Simulation summary

With PBEsol ΔSCF on r²SCAN geometries, we obtain for V_Hf–V_O in ordered Hf0.5Zr0.5O2 [Pc] (polar orthorhombic phase, Hf and Zr in alternate (001) planes, charge -2, on the O site with 2 Hf at 2.04 to 2.13 Å and 1 Zr at 2.17 Å, atom: Hf with 6 O at 2.00 to 2.23 Å, 2.3 Å from the defect) (remark: such values missed their lab check, which had only other elements; the frozen core may make Hf's shifts 10 to 20% too large) a Hf 4f binding energy shift with respect to the pristine bulk of -0.16 eV.
Calculations on C_O–C_O in monoclinic HfO2 (charge +2, on the O site with 3 Hf at 2.04 to 2.14 Å, atom: Hf with 5 O at 2.03 to 2.12 Å and 2 C at 2.34 to 2.35 Å, 2.3 Å from the defect) with r²SCAN ΔSCF (remark: such values missed their lab check, which had only other elements; the frozen core may make Hf's shifts 10 to 20% too large) yield a Hf 4f binding energy shift with respect to the pristine bulk of 0.53 eV, a Hf 4f BE shift due to initial-state effects, relative to the perfect lattice of 0.62 eV and a ΔEB(Hf 4f) due to final-state effects (vs. the pristine host) of -0.09 eV.
With HSE06 ΔSCF, we obtain for a Hf atom (bonded to 6 O at 1.96 to 2.17 Å; 1.4 Å into the amorphous HfO2 from the SiO2/HfO2 interface nearest the channel's lower face) in a stack of HfO2 on Si(110) with an interfacial SiO2 layer (remark: atoms' shifts narrowly missed their lab check; one small model of the interface; a final state kept from drawing electrons into an empty level; the frozen core made Hf's shifts 21% too large in test molecules) a Hf 4f binding energy shift relative to the average inside the amorphous HfO2 of 0.03 eV.
Calculations on a Hf atom (bonded to 6 O at 1.97 to 2.73 Å; 2.1 Å from the defect's centre; 4.8 Å into the amorphous HfO2 from the interface) at an O vacancy (charge +1; spin moment 1 μB; 5.5 Å into the amorphous HfO2 from the interface) in a stack of amorphous HfO2 on amorphous SiO2 with r²SCAN ΔSCF on HSE06 geometries (remark: atoms' shifts narrowly missed their lab check; one small model of the interface; the mean of any spin-split line; the frozen core made Hf's shifts 21% too large in test molecules) yield an EB(Hf 4f, with defect) − EB(Hf 4f, same atom without defect) of -0.22 eV.
Calculations on a Hf atom (bonded to 7 O at 2.03 to 2.22 Å; 6.1 Å into the amorphous Hf0.5Zr0.5O2 from the interface) in a stack of Hf0.5Zr0.5O2 on SiO2 (both amorphous) with r²SCAN ΔSCF on HSE06 geometries (remark: atoms' shifts narrowly missed their lab check; one small model of the interface; the frozen core made Hf's shifts 21% too large in test molecules) yield a Hf 4f binding energy shift relative to the average inside the amorphous Hf0.5Zr0.5O2 of -0.12 eV.
Calculations on a Hf atom (bonded to 6 O at 1.99 to 2.24 Å and 1 Cl at 2.90 Å; bonded to the added Cl; 3.0 Å into the amorphous HfO2 from the electrode's outer plane) at Cl on N's site (in the electrode's outer plane) in a stack of amorphous HfO2 between TiN(001) electrodes with 5.2 more O per nm² with LAK ΔSCF on r²SCAN geometries (remark: atoms' shifts narrowly missed their lab check; one small model of the interface; the stack has a lower, rebuilt form; includes a wider rearrangement of the stack; atoms move off their sites; the frozen core made Hf's shifts 21% too large in test molecules) yield an EB(Hf 4f, with defect) − EB(Hf 4f, same atom without defect) of 0.06 eV.
With r²SCAN ΔSCF, we obtain for Hf on In's site next to a vacancy of Ga in InGaZnO4 [P2/m] (Ga and Zn ordered in rows, charge -2, on the In site with 6 O at 2.15 to 2.21 Å, atom: Hf with 7 O at 1.97 to 2.41 Å, part of the defect) (remark: such values missed their lab check, which had only other elements; the frozen core may make Hf's shifts 10 to 20% too large) a ΔEB(Hf 4f) relative to Hf_Ga (q = +1) of -0.78 eV, an initial-state contribution to the Hf 4f core-level shift relative to substitutional Hf on the Ga site in charge state +1 of -0.70 eV and a final-state contribution to the Hf 4f core-level shift relative to Hf on the Ga site in charge state +1 of -0.08 eV.
Calculations on a Hf atom (bonded to 5 O at 1.97 to 2.46 Å and 1 N at 2.05 Å; bonded to the added N; 0.9 Å into the amorphous HfO2 from the interface) at an O vacancy with added NH (charge +4; 1.3 Å into the amorphous In2O3 from the interface) in a stack of amorphous HfO2 on amorphous In2O3 with PBEsol ΔSCF on HSE06 geometries (remark: atoms' shifts narrowly missed their lab check; one small model of the interface; includes a wider rearrangement of the stack; atoms move off their sites; the passivant doesn't stay bonded at the defect; the frozen core made Hf's shifts 21% too large in test molecules) yield an EB(Hf 4f, with defect) − EB(Hf 4f, same atom without defect) of 0.33 eV, a Hf 4f core-level shift in the initial-state approximation, with respect to the same atom in the absence of the defect of 0.53 eV and a contribution of final-state screening to the hafnium 4f XPS shift compared with the same atom without the defect of -0.20 eV.
Calculations on a Hf atom (bonded to 7 O at 1.95 to 2.81 Å; 1.2 Å into the orthorhombic HfO2 from the interface) in a stack of orthorhombic HfO2(100) on amorphous Al2O3 with PBEsol ΔSCF on HSE06 geometries (remark: atoms' shifts narrowly missed their lab check; one small model of the interface; the frozen core made Hf's shifts 21% too large in test molecules) yield a ΔBE(Hf 4f) vs. the o-HfO2 interior mean of -0.13 eV, an initial-state part of the Hf 4f shift (relative to the mean line inside the orthorhombic HfO2) of -0.22 eV and a final-state (screening) part of the Hf 4f shift (relative to the mean line inside the orthorhombic HfO2) of 0.09 eV.
Calculations on a Hf atom (bonded to 5 O at 1.95 to 2.12 Å; 2.8 Å into the amorphous HfO2 from the interface) in a stack of amorphous HfO2 on amorphous InGaZnO4 with r²SCAN ΔSCF on HSE06 geometries (remark: atoms' shifts narrowly missed their lab check; one small model of the interface; the frozen core made Hf's shifts 21% too large in test molecules) yield a Hf 4f binding energy shift relative to the average inside the amorphous HfO2 of -0.17 eV.
Calculations on a Hf atom (bonded to 6 O at 1.95 to 2.43 Å; 5.9 Å into the amorphous HfO2 from the interface) in a stack of HfO2 on InGaZn4O7 (both amorphous) with r²SCAN ΔSCF on HSE06 geometries (remark: atoms' shifts narrowly missed their lab check; one small model of the interface; the frozen core made Hf's shifts 21% too large in test molecules) yield a Hf 4f binding energy shift relative to the average inside the amorphous HfO2 of 0.27 eV.
With HSE06 ΔSCF on HSE06+D3(BJ) geometries, we obtain for a Hf atom (bonded to 6 O at 1.99 to 2.27 Å; 2.6 Å from the defect's centre; 5.1 Å into the amorphous HfO2 from the interface) at interstitial H (charge +1; 5.9 Å into the amorphous HfO2 from the interface) in a stack of amorphous HfO2 on monolayer MoS2 (remark: atoms' shifts narrowly missed their lab check; one small model of the interface; the frozen core made Hf's shifts 21% too large in test molecules) an EB(Hf 4f, with defect) − EB(Hf 4f, same atom without defect) of 0.52 eV.
Calculations on a Hf atom (bonded to 6 O at 1.95 to 2.54 Å; 5.3 Å into the amorphous HfO2 from the interface) in a stack of HfO2 on Si(001) with HSE06 ΔSCF (remark: atoms' shifts narrowly missed their lab check; one small model of the interface; the frozen core made Hf's shifts 21% too large in test molecules) yield a Hf 4f binding energy shift relative to the average inside the amorphous HfO2 of 0.31 eV.
Calculations on a Hf atom (bonded to 6 O at 1.97 to 2.24 Å; 2.5 Å from the defect's centre; 0.6 Å into the amorphous HfO2 from the interface) at an O vacancy (charge +2; 1.6 Å into the amorphous In3GaZn2O8 from the interface) in a stack of amorphous HfO2 on amorphous In3GaZn2O8 with r²SCAN ΔSCF on HSE06 geometries (remark: atoms' shifts narrowly missed their lab check; one small model of the interface; includes a wider rearrangement of the stack; the frozen core made Hf's shifts 21% too large in test molecules) yield an EB(Hf 4f, with defect) − EB(Hf 4f, same atom without defect) of 0.28 eV.
Calculations on Hf on Al's site in alpha-Al2O3 [R-3c] (charge -1, atom: Hf with 6 O at 2.03 to 2.22 Å, part of the defect) with HSE06 ΔSCF on r²SCAN geometries (remark: such values missed their lab check, which had only other elements; the frozen core may make Hf's shifts 10 to 20% too large) yield a ΔEB(Hf 4f) relative to Hf_Al (q = +1) of -2.96 eV.
Calculations on a Hf atom (bonded to 1 F at 1.91 Å and 7 O at 2.06 to 2.66 Å; bonded to the added F; 2.7 Å into the amorphous HfO2 from the interface) at an O dangling bond (backed by one Hf) with F in place of the O (charge 0; 1.3 Å into the amorphous HfO2 from the interface) in a stack of a-HfO2/1L-WSe2 heterostructure with r²SCAN ΔSCF on HSE06+D3(BJ) geometries (remark: atoms' shifts narrowly missed their lab check; one small model of the interface; the frozen core made Hf's shifts 21% too large in test molecules) yield a core-level shift (CLS) of Hf 4f from its mean binding energy inside the pristine (defect-free) amorphous HfO2 of 0.14 eV.